DFT results

tetragonal TaNb2O3(100) surface (P4/mmm, No. 123) by PBEsol → specific surface energy 1.79 J m-2
SrGeO2(OH)2 (Fdd2) by r2SCAN → theoretical density 4.06 g cm⁻³, energy relative to competing phases -5 meV per atom, cohesive energy per atom 4.67 eV per atom
Mg4ThN4 (I4/m), neutral N vacancy by r2SCAN → change in net magnetic moment per vacancy 0.00 μ_B
monoclinic Mg2SnSiP4 (Pc, No. 7) by r2SCAN+rVV10 → E_f -0.46 eV per atom
TaNi5Be2 (P4/nmm), (114) surface, no spin by r2SCAN → specific surface energy 2.55 J m-2
ZnMnTeO6 (P-31c) by r2SCAN+U → K_0 151 GPa
orthorhombic Ta15C13 (Immm, No. 71) by PBEsol → net spin moment 0.00 Bohr magnetons per atom
K2ZnSnTe4 (I-42m) by r2SCAN+rVV10 → net spin moment 0.00 Bohr magnetons per atom
KBa31Ti7PN32 (P1) by r2SCANh → theoretical density 5.62 g cm⁻³, energy relative to competing phases 55 meV per atom
La37Ga36 (Immm) by a learned potential, on slabs that it relaxed and DFT didn't → mean surface energy γ of the equilibrium morphology (slabs relaxed by ML force field, not by DFT) 0.71 J m-2, percentage area of the dominant form in the equilibrium habit, from slabs optimised with a machine-learned interatomic potential and not DFT 54 %, flatness of the equilibrium crystal shape from slabs relaxed with a machine-learning potential rather than DFT 2.36, equilibrium morphology elongation (slabs optimised with an ML potential, not with DFT) 1.01, Wulff shape sphericity (MLIP-relaxed slabs, no DFT relaxation) 0.80
ScTiCo2Si2 (P21/m) by r2SCAN → cell volume per atom 13.8 A^3/atom
rhombohedral LuScN2 (R-3m, No. 166) by r2SCAN → theoretical density 8.35 g cm⁻³, energy relative to competing phases 22 meV per atom, cohesive energy per atom 6.59 eV per atom
hexagonal LaBeGe (P63/mmc, No. 194) by r2SCAN → largest atomic magnetic moment 0.17 μ_B, magnetization 0.10 T, unsigned degree of spin polarisation at E_F 30 %
rhombohedral La2NiGeO6(11-20) surface (R-3, No. 148) by r2SCAN → specific surface energy 1.20 J m-2
cubic ZnInF3 (Pm-3m, No. 221) by r2SCAN+rVV10 → elastic shear modulus 32 GPa, Young modulus 86 GPa
triclinic SrMo2O7 (P-1, No. 2) by r2SCAN → K_0 49 GPa